{"formula": "BaMgS2", "sg": "Pnma", "case": "(001) surface, 6.9 Å film", "xc": "rev-vdW-DF2", "electron affinity (EA) [eV]": 3.8}
{"formula": "(010)-oriented double perovskite Ca2NiWO6 surface", "case": "11.0 Å thick film", "xc": "HSEsol", "electron affinity (EA) [eV]": 3.2}
{"formula": "GeTe", "case": "(100) thin film, ~12 Å thick", "xc": "GGA-PBEsol", "electron affinity (EA) [eV]": 3.8}
{"formula": "(010)-oriented BaMg2S3 surface", "sg": "Immm, no. 71", "case": "7.7 Å thick film", "xc": "WC", "electron affinity (EA) [eV]": 2.7}
{"formula": "(001)-oriented LiInSi2O6 surface", "sg": "C2/c, no. 15", "case": "7.6 Å thick film", "xc": "HSE12", "electron affinity (EA) [eV]": 3.6}
{"formula": "Zr2Pt3Se10", "sg": "C2/m, no. 12", "case": "free-standing 2D crystal, 1-layer-thick film", "xc": "SG4", "electron affinity (EA) [eV]": 4.5}
{"formula": "WSSe", "sg": "Pmma, no. 51", "case": "free-standing 2D crystal, number of layers: 2", "xc": "rVV10", "electron affinity (EA) [eV]": 4.0}
{"formula": "ZrS2Br2", "sg": "P-1, no. 2", "case": "free-standing 2D crystal, number of layers: 4", "xc": "HISS", "electron affinity (EA) [eV]": 4.3}
{"formula": "(010)-oriented Sr2Ag2ZrS5 surface", "sg": "C2/m, no. 12", "case": "5.8 Å thick film", "xc": "HSE", "electron affinity (EA) [eV]": 4.2}
{"formula": "CeO2", "case": "(111) thin film, ~9 Å thick", "xc": "HISS", "electron affinity (EA) [eV]": 3.6}
{"formula": "(110)-oriented NaLi2Sb surface", "sg": "Fm-3m, no. 225", "case": "21.5 Å thick film", "xc": "r2SCAN+rVV10", "electron affinity (EA) [eV]": 2.6}
{"formula": "(11-20)-oriented LiBaP surface", "sg": "P-6m2, no. 187", "case": "13.1 Å thick film", "xc": "GGA-PBEsol", "electron affinity (EA) [eV]": 2.2}
{"formula": "(001)-oriented Lu2ZrO5 surface", "sg": "Cmcm, no. 63", "case": "5.4 Å thick film", "xc": "r2SCAN+D3(BJ)", "electron affinity (EA) [eV]": 1.3}
{"formula": "(110)-oriented Cd2SPo surface", "sg": "I-42d, no. 122", "case": "6.7 Å thick film", "xc": "HSEsol", "electron affinity (EA) [eV]": 3.8}
{"formula": "Ba2CdZnO2S2", "sg": "P3m1", "case": "(11-20) surface, 8.2 Å film", "xc": "PBEsol+D3(BJ)", "electron affinity (EA) [eV]": 1.6}
{"formula": "CsTlF2", "sg": "C2/m", "case": "(001) surface, 16.2 Å film", "xc": "HSE", "electron affinity (EA) [eV]": 1.3}
{"formula": "(11-20)-oriented Mg2Pb2SnS5 surface", "sg": "R-3m, no. 166", "case": "7.9 Å thick film", "xc": "HSE", "electron affinity (EA) [eV]": 3.1}
{"formula": "(100)-oriented K2CdGeO4 surface", "sg": "I-4, no. 82", "case": "11.8 Å thick film", "xc": "HISS", "electron affinity (EA) [eV]": 2.8}
{"formula": "(010)-oriented SrYCuS3 surface", "sg": "P2_1/m, no. 11", "case": "5.8 Å thick film", "xc": "r²SCAN", "electron affinity (EA) [eV]": 3.2}
{"formula": "(110)-oriented Cs2MnCl6 surface", "sg": "Fm-3m, no. 225", "case": "10.7 Å thick film", "xc": "HSE", "electron affinity (EA) [eV]": 5.5}
{"formula": "(11-20)-oriented ordered Cd0.8Zn0.2Se surface", "sg": "R3m, no. 160", "case": "6.3 Å thick film", "xc": "LDA", "electron affinity (EA) [eV]": 4.3}
{"formula": "(100)-oriented Mg2CdS2Se surface", "sg": "Cmc2_1, no. 36", "case": "12.3 Å thick film", "xc": "r²SCAN", "electron affinity (EA) [eV]": 3.3}
{"formula": "(0001)-oriented YF3 surface", "sg": "P-3c1, no. 165", "case": "3.5 Å thick film", "xc": "AM05", "electron affinity (EA) [eV]": 1.6}
{"formula": "Cs2VOF5", "sg": "I4mm", "case": "(100) surface, 12.4 Å film", "xc": "N12-SX", "electron affinity (EA) [eV]": 4.5}
{"formula": "CrPS3Te", "case": "Zn substituting for Cr in a sheet, 1 in 6", "xc": "LDA", "electron affinity (EA) [eV]": 5.5}
{"formula": "Sr3CaS4", "sg": "P4/mmm", "case": "(110) surface, 11.8 Å film", "xc": "HISS", "electron affinity (EA) [eV]": 1.6}
{"formula": "(11-20)-oriented ordered In0.5GaAl0.5O3 surface", "sg": "R-3, no. 148", "case": "7.8 Å thick film", "xc": "GGA-PBEsol", "electron affinity (EA) [eV]": 5.2}
{"formula": "(100)-oriented GaAl2BN4 surface", "sg": "I-4, no. 82", "case": "4.2 Å thick film", "xc": "r2SCAN+D3(BJ)-ATM", "electron affinity (EA) [eV]": 3.6}
{"formula": "(100)-oriented MoGeSi surface", "sg": "P4/nmm, no. 129", "case": "3.4 Å thick film", "xc": "r2SCAN+SOC", "electron affinity (EA) [eV]": 4.1}
{"formula": "RaS2", "sg": "C2/c", "case": "(010) surface, 9.6 Å film", "xc": "optB86b-vdW", "electron affinity (EA) [eV]": 2.7}
{"formula": "CuC4N2H4Cl2", "sg": "C2/m, no. 12", "case": "free-standing 2D crystal, number of layers: 3", "xc": "rVV10", "electron affinity (EA) [eV]": 5.3}
{"formula": "BiSb2GaSe6", "case": "free-standing 2D crystal", "xc": "r²SCAN", "remark": "doubtful", "electron affinity (EA) [eV]": 4.7}